With r2SCANh, we obtain for Ag15BiAl16Se24S8 in P1 a calculated electronic band gap of 1.5 eV. Calculations on ScTiC in Pmmn with r²SCAN yield a mean atomic volume of 15 Å³/atom. Calculations on MgBeSi2C3 in P63/mmc with HSE yield a calculated electronic band gap of 2.4 eV. With r²SCAN, we obtain for Hf11ZrNi12 in Imm2 a shear modulus μ of 35 GPa and an elastic modulus (E) of 98 GPa. With HSEsol, we obtain for Cs6Pb5InBr18 in P-1 a magnetization M of 0.0 Bohr magnetons per atom. With r²SCAN, we obtain for Ti5O9 in Cm a shear modulus μ of 68 GPa and an elastic modulus (E) of 181 GPa. With r²SCAN, we obtain for the (01-11) facet of (NH4)6K3Mg7Ru2F27 in P-3 (remark: perhaps lowered by a distortion) an E_surf of 0.9 J/m2. With r²SCAN, we obtain for the (0001) facet of Sc2Al2C3 in R-3m an E_surf of 1.4 J/m2.